DFT results

r²SCAN predicts that SnIrO4 [Cmmm] has a nearest neighbours (Ir–O) of 1.99 Å and a nearest neighbours (Sn–O) of 2.05 Å.

r²SCAN predicts that Li3YNp2Se6 [C2/m] has an other spins edge below the valence band top of 1.54 eV and an other spins edge above the conduction band bottom of 0.41 eV.

r²SCAN+rVV10 gives Gd3BiO4I4 [Amm2] a largest spin moment within a sphere of 6.86 μB.

r²SCAN + SOC predicts that ScW2Fe9 [R-3m] has a magnetic anisotropy constant of -3.32 MJ/m³, a magnetic anisotropy energy of -0.36 meV per magnetic atom and a spin magnetisation of 1.48 T.

r²SCAN gives CoSbSe [P213] a field gradient Vzz (Co) of -2.94 ×10²¹ V/m², a field gradient's asymmetry (Co) of 0.00, a quadrupole coupling size (Co) of 29.8 MHz, a highest NQR line (Co) of 6.39 MHz, a field gradient Vzz (Sb) of 38.9 ×10²¹ V/m² and a field gradient's asymmetry (Sb) of 0.00.

r²SCAN gives BiGaV2O8 [P-3m1] a calculated band gap of 3.03 eV.

r²SCAN predicts that Nb3W4Cr [P4/mmm] has a volume of 16.1 Å³/atom.

r²SCAN predicts that VMnFe4Si2 [R-3m] has a field gradient Vzz (V) of -0.59 ×10²¹ V/m², a field gradient's asymmetry (V) of 0.00, a quadrupole coupling size (V) of 0.742 MHz, a highest NQR line (V) of 0.159 MHz, a field gradient Vzz (Mn) of 0.73 ×10²¹ V/m² and a field gradient's asymmetry (Mn) of 0.00.